{"formula": "RuYPb2O6", "sg": "C2/m, #12", "case": "double counting: following, bands: r2scan, kelvin: 600, wavelength: 633", "xc": "r²SCAN+DMFT at 600 K with no U on the anions, paramagnetic, from the conductivity under 0.5 eV", "remark": "as a metal, which may be false", "effective plasma frequency ωp from the DMFT optical spectral weight below 0.5 eV [eV]": 1.63}
{"formula": "FeMnB6", "sg": "P-6m2, #187", "case": "double counting: fixed, bands: r2scan, kelvin: 600, wavelength: 5000", "xc": "r²SCAN+DMFT at 600 K with a fixed double counting, paramagnetic, from the conductivity under 0.5 eV", "effective plasma frequency ωp from the DMFT optical spectral weight below 0.5 eV [eV]": 4.13}
{"formula": "Al2Fe2SiTe2", "sg": "R-3m, #166", "xc": "r²SCAN+DMFT at 600 K with no U on the anions and a fixed double counting, paramagnetic, from the conductivity under 0.5 eV", "effective plasma frequency ωp from the DMFT optical spectral weight below 0.5 eV [eV]": 2.69}
{"formula": "Rh3AlCo2S8", "sg": "R3m, #160", "xc": "r²SCAN+DMFT at 600 K with no U on the anions, paramagnetic, from the conductivity under 0.5 eV", "effective plasma frequency ωp from the DMFT optical spectral weight below 0.5 eV [eV]": 1.08}
{"formula": "FeCoP2", "sg": "Pmn21", "case": "double counting: fixed, bands: pbesol, kelvin: 600, wavelength: 5000", "xc": "PBEsol+DMFT at 600 K with no U on the anions and a fixed double counting, paramagnetic, from the conductivity under 0.5 eV", "effective plasma frequency ωp from the DMFT optical spectral weight below 0.5 eV [eV]": 2.74}
{"formula": "SnMnSr", "sg": "P4/nmm, #129", "case": "double counting: fixed, bands: r2scan, kelvin: 600, wavelength: 5000", "xc": "r²SCAN+DMFT at 600 K with a fixed double counting, paramagnetic, from the conductivity under 0.5 eV", "effective plasma frequency ωp from the DMFT optical spectral weight below 0.5 eV [eV]": 1.52}
{"formula": "GaFe3Te2", "sg": "P63/mmc, #194", "case": "double counting: fixed, bands: r2scan, kelvin: 600, wavelength: 5000", "xc": "r²SCAN+DMFT at 600 K with no U on the anions and a fixed double counting, paramagnetic, from the conductivity under 0.5 eV", "effective plasma frequency ωp from the DMFT optical spectral weight below 0.5 eV [eV]": 2.83}
{"formula": "TiSc2N3", "sg": "Immm, #71", "case": "double counting: following, bands: r2scan, kelvin: 600, wavelength: 633", "xc": "r²SCAN+DMFT at 600 K with no U on the anions, paramagnetic, from the conductivity under 0.5 eV", "effective plasma frequency ωp from the DMFT optical spectral weight below 0.5 eV [eV]": 5.01}
{"formula": "orthorhombic CoMnGe", "case": "double counting: fixed, bands: r2scan, kelvin: 600, wavelength: 5000", "xc": "r²SCAN+DMFT at 600 K with a fixed double counting, paramagnetic, from the conductivity under 0.5 eV", "effective plasma frequency ωp from the DMFT optical spectral weight below 0.5 eV [eV]": 3.26}
{"formula": "Ir2RuO6", "sg": "P42/mnm, #136", "case": "double counting: following, bands: r2scan, kelvin: 600, wavelength: 633", "xc": "r²SCAN+DMFT at 600 K with no U on the anions, paramagnetic, from the conductivity under 0.5 eV", "effective plasma frequency ωp from the DMFT optical spectral weight below 0.5 eV [eV]": 3.90}
{"formula": "Pt3Fe2", "sg": "Fdd2, #43", "xc": "r²SCAN+DMFT at 600 K with a fixed double counting, paramagnetic, from the conductivity under 0.5 eV", "effective plasma frequency ωp from the DMFT optical spectral weight below 0.5 eV [eV]": 4.83}
{"formula": "Cs5Co9ZnAs10", "sg": "I-4", "case": "double counting: fixed, bands: r2scan, kelvin: 600, wavelength: 5000", "xc": "r²SCAN+DMFT at 600 K with no U on the anions and a fixed double counting, paramagnetic, from the conductivity under 0.5 eV", "effective plasma frequency ωp from the DMFT optical spectral weight below 0.5 eV [eV]": 3.02}
{"formula": "GaFe12Si3", "sg": "R-3m, #166", "xc": "r²SCAN+DMFT at 600 K with a fixed double counting, paramagnetic, from the conductivity under 0.5 eV", "effective plasma frequency ωp from the DMFT optical spectral weight below 0.5 eV [eV]": 3.48}
{"formula": "Al2Fe2NiTe3", "sg": "P-3m1, #164", "case": "double counting: fixed, bands: r2scan, kelvin: 600, wavelength: 5000", "xc": "r²SCAN+DMFT at 600 K with no U on the anions and a fixed double counting, paramagnetic, from the conductivity under 0.5 eV", "effective plasma frequency ωp from the DMFT optical spectral weight below 0.5 eV [eV]": 2.38}
{"formula": "Ti4Gd3SrO12", "sg": "Pm, #6", "case": "double counting: following, bands: r2scan, kelvin: 600, wavelength: 5000", "xc": "r²SCAN+DMFT at 600 K with no U on the anions, paramagnetic, from the conductivity under 0.5 eV", "effective plasma frequency ωp from the DMFT optical spectral weight below 0.5 eV [eV]": 2.15}
{"formula": "Ba3LaTi4O12", "sg": "P63/mmc", "xc": "r²SCAN+DMFT at 600 K with no U on the anions, paramagnetic, from the conductivity under 0.5 eV", "effective plasma frequency ωp from the DMFT optical spectral weight below 0.5 eV [eV]": 1.87}